DFT results

* cubic Y2O3 (Ia-3), Ge on Y's site, on the Y site with 6 O neighbours at a mean 2.28 Å, net spin 1 μB at charge 0 and 0 μB at charge -1: DD-r²SCAN (remark: one charge is never the lowest (negative U); such values missed their lab check) relaxation energy in charge state 0, from the equilibrium geometry of charge state -1 1.51 eV, relaxation energy in charge state -1, from the equilibrium geometry of charge state 0 1.73 eV
* hexagonal NbSi2 (P6222), substitutional Zn impurity at the Nb site: RPBE on r²SCAN geometries (remark: not checked against measurements) Zn impurity formation energy, referenced to bulk Zn and bulk Nb 3.61 eV
* TeO2 in non-crystalline form, reaction Te-O + NH3 → Te-NH2 + H-O of one molecule with one Te-O bond, a single typical 1.99 Å bond between the attacked Te (bound to 4 O) and the leaving O (bound to 2 Te, bond angle 123°): r²SCAN+rVV10 (remark: barely checked against measurements; a learned potential made the glass; probably about 0.2 eV too low, to judge by coupled cluster on molecules; the attacked bond doesn't fully break) energy of the activated complex relative to the free gas and the bare glass 1.64 eV
* cubic VC (Fm-3m), B bound to the V vacancy, B coordinated by 4 C, host C off-site, including the vacancy formation energy, B supplied by B2H6 with H2 given off, μ_V of elemental V: RPBE on rescaled r²SCAN geometries (remark: not checked against measurements; run without spin, though r2SCAN would give the crystal moments) solution energy E_sol excluding zero-point energy 3.21 eV, energy of dissolution (r2SCAN ZPVE included) 2.90 eV
* amorphous ternary oxide containing gallium and zinc in a mole ratio of 2 to 1, O atom (bonded to 2 Ga and 1 Zn; 3.63 Å from the defect) at an O vacancy holding two H (charge +2; as one H on metal and a hydroxyl; the missing O was bonded to 2 Ga and 1 Zn; nearest metals Ga at 1.7 Å, Zn at 2.0 Å, Ga at 2.5 Å, Zn at 2.9 Å and Ga at 3.1 Å): HSE06 on r²SCAN geometries (remark: such values missed their lab check; a learned potential made the glass; includes a lasting rearrangement of the glass) nuclear quadrupole coupling constant C_Q of ¹⁷O 6.16 MHz
* HCl-mediated In–As bond scission in the InAs model cluster In(OH)2(H2O)-AsH2 in water, 3 additional explicit water molecules, 1 M preassociated etchant, incoming ligand binds to the metal first: r²SCAN-D4/SMD//B3LYP-D4 (remark: this method missed its lab check; includes the metal's uptake of water; the metal may hold too few waters) ΔG(TS1) vs. separated reactants (In-Cl forms, In-O breaks, 25 °C) -38.6 kJ/mol, Gibbs energy ΔG of the post-reactive complex relative to the reactants at infinite separation (25 °C) -22.7 kJ/mol
* trigonal Ta2C (P-3m1), substitutional K impurity at the Ta site, chemical-potential range limited by precipitation of the pure elements or by vacancies forming spontaneously, without other compounds as competing phases: RPBE on r²SCAN geometries (remark: not checked against measurements) solution energy of K under Ta-rich conditions, relative to bulk K 7.83 eV, solution energy of K under C-rich conditions, relative to bulk K 6.84 eV
* hydroxylated α-Al2O3(0001), with 15.3 bridging OH per nm², ordered monolayer of the aminosilane C15H35NOSi (O-H* + R-SiMe2(NMe2) → O-SiMe2R* + HNMe2, R = 11-hydroxyundecyl), 2.04 molecules per nm², 2 per cell: r²SCAN+rVV10 on rev-vdW-DF2 geometries (remark: this kind of calculation missed its lab check; such changes were mostly too negative) coating-induced work function change Δφ from the vacuum level shift under flat-band conditions 0.21 eV